First-principles data

* Ruddlesden-Popper-type Sr$_3$Ti$_2$O$_7$ with hafnium substituting for 2 of the titanium atoms in 2 formula units, lowest arrangement found, stress-free, space group Cc: DD-PBE0 on r2SCAN+rVV10 geometries (remark: not checked against measurements) calculated VBM–CBM gap 4.1 eV
* wurtzite-type Zn$_{0.67}$Mg$_{0.33}$O containing Ti at 2.08% of cation sites and charge-balancing cation vacancies at 2.08% of cation sites, zero stress, one Zn$_{30}$Mg$_{16}$TiO$_{48}$ special quasirandom structure (SQS): hybrid DFT (HSE06) (remark: this method missed its lab check) calculated VBM–CBM gap (counting any defect levels) 3.0 eV
* tetragonal ZrO$_2$:Ca,Mo (P42/nmc, 3.12% Ca and 3.12% Mo relative to all cations), zero stress, one Zr$_{30}$CaMoO$_{64}$ special quasirandom structure (SQS): DFT (r2SCAN) (remark: not checked against measurements) calculated VBM–CBM gap (counting any defect levels) 2.8 eV
* Lu/Ta co-substituted HfO$_2$ (monoclinic, P21/c) with cation fractions of 3.12% and 3.12%, respectively, zero stress, one Hf$_{30}$LuTaO$_{64}$ special quasirandom structure (SQS): DFT (PBEsol) (remark: not checked against measurements) calculated VBM–CBM gap (counting any defect levels) 3.6 eV
* ZrO$_2$ (polar orthorhombic Pca2₁) doped with Ga on 6.25% of the cation sublattice and charge-balanced by vacancies on 1.56% of O sites, (111) epitaxial film, +3% biaxial strain, alloy modeled by one Zr$_{30}$Ga$_2$O$_{63}$ SQS: HSE06 on r2SCAN+rVV10 geometries (remark: not checked against measurements; the polar phase is strongly distorted) calculated VBM–CBM gap (counting any defect levels) 5.1 eV
* Ti-substituted Pbca Hf$_{0.5}$Zr$_{0.5}$O$_2$ (antipolar orthorhombic), Ti/(all cations) = 12.5%, zero stress, one Hf$_{14}$Zr$_{14}$Ti$_4$O$_{64}$ special quasirandom structure (SQS): r2SCAN+rVV10 (remark: not checked against measurements) calculated VBM–CBM gap (counting any defect levels) 3.3 eV
* antipolar orthorhombic (Pbca) ZrO2 with La on 12.5% of the cation sites, Ti on 6.25% of the cation sites and compensating vacancies on 3.12% of the O sites, stress-free, one quasi-random Zr26La4Ti2O62 cell: r2SCAN+rVV10 (remark: not checked against measurements) calculated VBM–CBM gap (counting any defect levels) 3.6 eV
* layered hexagonal AlN kept flat, O substituting on 6.25% of the anion sites, with vacancies on 2.08% of the cation sites compensating, fully relaxed Al$_{47}$N$_{45}$O$_3$ supercell: DFT (LDA) (remark: the same calculation in HSE06 missed its lab check) calculated VBM–CBM gap (counting any defect levels) 3.6 eV
* wurtzite Ga0.75Sc0.25N with Lu on 16.7% of the cation sites, stress-free, one quasi-random Ga28Sc12Lu8N48 cell: hybrid DFT (HSE06) (remark: this method missed its lab check) calculated VBM–CBM gap (counting any defect levels) 3.5 eV
* 180° domain boundary on (10$\bar{1}$0) in wurtzite AlN, IDB* zigzag inversion domain boundary, -2% biaxial strain perpendicular to the c axis: r2SCAN+rVV10 (remark: not checked against measurements; small changes of the gap are unreliable) calculated VBM–CBM gap (of a single domain, on the supercell's k-mesh) 5.3 eV, calculated VBM–CBM gap (with the walls, on the supercell's k-mesh) 5.2 eV, ΔE$_{VBM}$ relative to a single domain 0.05 eV, conduction band edge relative to a single domain's -0.03 eV
* tetragonal (P42/nmc) Hf0.5Zr0.5O2 with Si on 6.25% of the cation sites, clamped to the polar phase's (111) plane at -3% biaxial strain, in its own lowest orientation, one quasi-random Hf15Zr15Si2O64 cell: HSE06 on r2SCAN+rVV10 geometries (remark: not checked against measurements; the tetragonal cell is distorted, and is tetragonal only on average) calculated VBM–CBM gap (counting any defect levels) 5.8 eV
* wurtzite AlN with Zn on 8.33% of the cation sites and Hf on 8.33% of the cation sites, (0001) film at -1% biaxial strain, one quasi-random Al40Zn4Hf4N48 cell: DFT (PBEsol) (remark: the same calculation in HSE06 missed its lab check) calculated VBM–CBM gap (counting any defect levels) 2.5 eV
* indium-doped wurtzite AlN (16.7% of cation sites), film orientation (0001), biaxial strain +1%, one Al$_{40}$In$_8$N$_{48}$ SQS, switching path: uniform, via layered hexagonal: HSE06 on r2SCAN+rVV10 geometries calculated VBM–CBM gap (at the transition state) 3.6 eV
* non-polar orthorhombic (Pbcn) HfO2 with Zr on 50% of the cation sites, with the dopants filling adjacent cation planes in turn, normal to the polar phase's c axis, fully relaxed Hf$_{16}$Zr$_{16}$O$_{64}$ supercell: DFT (PBEsol) calculated VBM–CBM gap (counting any defect levels) 4.5 eV
* Al/Sb co-substituted anatase TiO$_2$ with 1 Al and 1 Sb on the Ti sublattice per 16 f.u., most stable configuration found, fully relaxed cell, orthorhombic Pmm2: DFT (PBEsol) (remark: not checked against measurements) calculated VBM–CBM gap 2.2 eV
* indium-doped wurtzite GaN (8.33% of cation sites), (0001) epitaxial film, -2% biaxial strain, alloy modeled by one Ga$_{44}$In$_4$N$_{48}$ SQS: r2SCAN+rVV10 (remark: the same calculation in HSE06 missed its lab check) calculated VBM–CBM gap (counting any defect levels) 2.1 eV
* tetragonal (P42/nmc) ZrO2 with Ce on 37.5% of the cation sites, stress-free, one quasi-random Zr20Ce12O64 cell: hybrid DFT (HSE06) (remark: not checked against measurements) calculated VBM–CBM gap (counting any defect levels) 3.9 eV
* tetragonal (P42/nmc) HfO2 with Gd on 6.25% of the cation sites, Si on 3.12% of the cation sites and compensating vacancies on 1.56% of the O sites, stress-free, one quasi-random Hf29Gd2SiO63 cell: r2SCAN+rVV10 (remark: not checked against measurements; the tetragonal cell is distorted, and is tetragonal only on average; 4f levels left out) calculated VBM–CBM gap (counting any defect levels) 4.8 eV
* tetragonal (P42/nmc) ZrO2 with Sr on 3.12% of the cation sites and compensating vacancies on 1.56% of the O sites, clamped to the polar phase's (111) plane at -1% biaxial strain, in its own lowest orientation, one quasi-random Zr31SrO63 cell: DFT (r2SCAN) (remark: not checked against measurements) calculated VBM–CBM gap (counting any defect levels) 4.5 eV
* HfO$_2$ (polar orthorhombic Pca2₁) doped with Mg on 3.12% of the cation sublattice and charge-balanced by vacancies on 1.56% of O sites, in-plane lattice fixed to the polar phase's (001) plane at -1% biaxial strain, most stable orientation of this phase, one Hf$_{31}$MgO$_{63}$ special quasirandom structure: DFT (r2SCAN) (remark: not checked against measurements) calculated VBM–CBM gap (counting any defect levels) 4.3 eV
* Ti-doped rocksalt Al$_{0.67}$Sc$_{0.33}$N with Ti on 6.25% of cation sites and charge-compensating cation vacancies on 2.08%, zero stress, one Al$_{28}$Sc$_{16}$Ti$_3$N$_{48}$ special quasirandom structure (SQS): HSE06 on r2SCAN+rVV10 geometries (remark: this method missed its lab check) calculated VBM–CBM gap (counting any defect levels) 1.8 eV
* halite-structured AlN with a cation-site Be occupancy of 2.08% and an anion-site O occupancy of 2.08%, zero stress, one Al$_{47}$BeN$_{47}$O special quasirandom structure (SQS): r2SCAN+rVV10 (remark: the same calculation in HSE06 missed its lab check) calculated VBM–CBM gap (counting any defect levels) 5.5 eV
* tetragonal (P42/nmc) ZrO2 with Sm on 12.5% of the cation sites and compensating vacancies on 3.12% of the O sites, stress-free, one quasi-random Zr28Sm4O62 cell: DFT (LDA) (remark: not checked against measurements; 4f levels left out) calculated VBM–CBM gap (counting any defect levels) 3.9 eV
* a 5-layer stack of BN in Ab Ca Ac Cb Bc stacking, sites lettered from the bottom, anions in capitals: HSE06 on r2SCAN+rVV10 geometries (remark: not checked against measurements) calculated VBM–CBM gap 5.5 eV
* ZrO$_2$ (polar orthorhombic Pca2₁) doped with Gd on 6.25% of the cation sublattice and charge-balanced by vacancies on 1.56% of O sites, ε = -1% (biaxial), (001) film, Zr$_{30}$Gd$_2$O$_{63}$ SQS supercell, uniform P reversal along the tetragonal-mediated path: HSE06 on r2SCAN+rVV10 geometries (remark: 4f levels left out) calculated VBM–CBM gap (at the transition state) 5.3 eV
* (Mg, F) co-doped anatase TiO$_2$ (1 Mg_Ti + 2 F_O in 16 f.u.), lowest-energy configuration found, zero stress, space group C2: r2SCAN+rVV10 (remark: not checked against measurements) calculated VBM–CBM gap 2.5 eV
* NaNbO$_3$ crystallized as a defect pyrochlore, stress-free, space group Fd-3m: HSE06 on r2SCAN+rVV10 geometries (remark: not checked against measurements; the defect-pyrochlore cell is probably only metastable; the defect-pyrochlore cell's phonons weren't tested) calculated VBM–CBM gap 4.1 eV
* monoclinic (P21/c) Hf0.5Zr0.5O2, clamped to the polar phase's (011) plane at +1% biaxial strain, in its own lowest orientation, one quasi-random Hf16Zr16O64 cell: DFT (r2SCAN) (remark: not checked against measurements) calculated VBM–CBM gap 4.5 eV
* (Mg, V)-codoped w-AlN with Mg on 4.17% and V on 2.08% of cation sites, zero stress, one Al$_{45}$Mg$_2$VN$_{48}$ special quasirandom structure (SQS): hybrid DFT (HSE06) (remark: this method missed its lab check) calculated VBM–CBM gap (counting any defect levels) 3.0 eV
* AlN, layered hexagonal, buckling suppressed by constraint, cation-site dopants Mg (4.17%) and Sn (4.17%), zero stress, one Al$_{44}$Mg$_2$Sn$_2$N$_{48}$ special quasirandom structure (SQS): r2SCAN+rVV10 (remark: the same calculation in HSE06 missed its lab check) calculated VBM–CBM gap (counting any defect levels) 3.2 eV
* tetragonal (P42/nmc) Hf0.5Zr0.5O2 with Gd on 12.5% of the cation sites and Nb on 12.5% of the cation sites, stress-free, one quasi-random Hf12Zr12Gd4Nb4O64 cell: r2SCAN+rVV10 (remark: not checked against measurements; 4f levels left out) calculated VBM–CBM gap (counting any defect levels) 3.7 eV
* antipolar orthorhombic (Pbca) HfO$_2$ co-doped with 12.5 cat.% Al and 12.5 cat.% Nb, zero stress, one Hf$_{24}$Al$_4$Nb$_4$O$_{64}$ special quasirandom structure (SQS): HSE06 on r2SCAN+rVV10 geometries (remark: not checked against measurements) calculated VBM–CBM gap (counting any defect levels) 4.4 eV